DFT results

Q: What does GGA-PBEsol give for RuMo3Si8 (Cmmm) (-2% [010] uniaxial strain)?
A: The density of states within about 0.4 eV of the Fermi level is 0.312 states/eV per atom, the energy relative to the unstrained cell is 6.960 meV/atom and the uniaxial stress, positive in tension is -7.416 GPa.

Task: estimate the PBE+D3(BJ) result for BiVTe4 (Pmn21).
Answer: density of states within about 0.4 eV of the Fermi level 0.610 states/eV per atom, spin polarisation near the Fermi level 36.05 % and largest spin moment on one atom 1.238 μB

Q: What does TPSS give for VW3Ge4Si4 (Imm2) (at 7.5 GPa)?
A: The density of states within about 0.4 eV of the Fermi level is 0.263 states/eV per atom.

Task: estimate the r²SCAN result for HfNb3O8 (Pmmm) (+1.6% biaxial strain in the (001) plane).
Answer: density of states within about 0.4 eV of the Fermi level 0.461 states/eV per atom, energy relative to the unstrained cell 10.02 meV/atom and mean in-plane stress, positive in tension 8.221 GPa

Task: estimate the LDA result for rutile-type WO2 (remark: doubtful).
Answer: density of states within about 0.4 eV of the Fermi level 0.259 states/eV per atom

Q: What does r²SCAN give for V3O4 (Fd-3m) (remark: not the ground state)?
A: The density of states within about 0.4 eV of the Fermi level is 0.497 states/eV per atom, the spin polarisation near the Fermi level is 88.65 % and the largest spin moment on one atom is 2.153 μB.

Q: What does LDA give for Bi (Pmma) (remark: doubtful)?
A: The density of states within about 0.4 eV of the Fermi level is 0.537 states/eV per atom.

Task: estimate the r²SCAN result for Ba3Zr2S4Te3 (I4mm).
Answer: density of states within about 0.4 eV of the Fermi level 0.138 states/eV per atom